{"compound": "tetragonal SrTiO3", "system": "substitutional Pt on the Ti site (Pt(Ti)), charge +1, spin 1/2, about C1 symmetry, nucleus: Sr with 12 O at 2.64 to 2.86 Å, 3.38 Å from the atom with the most spin", "method": "PBEsol on HSE06 geometries", "remark": "some of the distortion may be the host's own; the isotropic part lacks core polarization", "isotropic ⁸⁷Sr hyperfine coupling constant [MHz]": -0.87, "b(⁸⁷Sr) (hyperfine convention A∥ = a + 2b) [MHz]": -0.35}
{"compound": "monoclinic HfO2", "space_group": "P21/c", "system": "Si on Hf's site next to Sr on Hf's site, charge -1, spin 1/2, about C1 symmetry, nucleus: Sr with 7 O at 2.27 to 2.61 Å, part of the defect, 4.41 Å from the atom with the most spin", "method": "r2SCAN on HSE06 geometries", "remark": "this charge is never the stable one; the isotropic part lacks core polarization", "isotropic ⁸⁷Sr hyperfine coupling constant [MHz]": -7.11, "b(⁸⁷Sr) (hyperfine convention A∥ = a + 2b) [MHz]": -1.41}